Simulation summary

As measured, unstrained Al4CO4 (orthorhombic) has a refractive index of 2.01 (at 589 nm, greatest principal value). According to LAK, Al4CO4 (space group Cmc21) (+4.5% shear deformation between [010] and [100]) has an onset of strong absorption (10 per μm) of 5.765 eV, a reflectance at 589 nm of 7.885 %, a refractive index at 589 nm of 1.781, an extinction coefficient at 589 nm of 0.000, a refractive index at 193 nm of 2.217 and an extinction coefficient at 193 nm of 0.302.
According to BEEF-vdW, intermetallic Y2ScNi9 (space group R-3m) (under 6 GPa pressure) has a density of states within about 0.4 eV of the Fermi level of 0.949 states/eV per atom, a spin polarisation near the Fermi level of -2.23 % and a largest spin moment on one atom of 0.030 μB.
At the DFT-r2SCAN level, intermetallic SrPd6Bi (space group Cmmm) (at the lattice parameters of CaPd6Bi) shows a density of states within about 0.4 eV of the Fermi level of 0.382 states/eV per atom.
At the optB88-vdW level, CuCr2S4 (copper chromium sulfide) (space group I41/amd) (-1% (001) biaxial strain) shows a density of states within about 0.4 eV of the Fermi level of 0.408 states/eV per atom, a spin polarisation near the Fermi level of 79.72 % and a largest spin moment on one atom of 2.720 μB.
At the DFT-PBEsol level, intermetallic HfTa3W4 (space group P4/mmm) shows a formation energy of -0.02 eV per atom.
At the DFT-r2SCAN level, intermetallic TiTaFeCo (space group F-43m) ((001) in-plane biaxial strain of -3%, no out-of-plane cell relaxation) shows a mean in-plane stress, positive in tension of -14.90 GPa.
According to r2SCAN+D4+SOC, La4Al2O (lanthanum aluminum oxide) (space group I4/mmm) has a density of states within about 0.2 eV of the Fermi level of 0.693 states/eV per atom.
According to DFT-r2SCAN, C4H12I4N2 (space group P-1) (at 8 GPa) has a lowest optical phonon at the zone centre (negative if imaginary) of 56.23 cm⁻¹, a mean electronic relative permittivity of 5.328 and a long-wavelength refractive index (mean over directions) of 2.308.
According to DFT-r2SCAN, KCO2H (space group Cmcm) has a theoretical smallest direct gap of 4.739 eV.
At the SevenNet-0 (machine-learned potential) level, Ag3SeO3F3 (space group R3) shows a formation energy of -0.79 eV per atom.
According to rev-vdW-DF2, AsOF (space group P21) ((010) in-plane biaxial strain of +1%, no out-of-plane cell relaxation) has a mean electron effective mass of 1.22 electron masses.
At the WC level, intermetallic Rh2CoBi (space group I4/mmm) shows a formation energy of 0.11 eV per atom.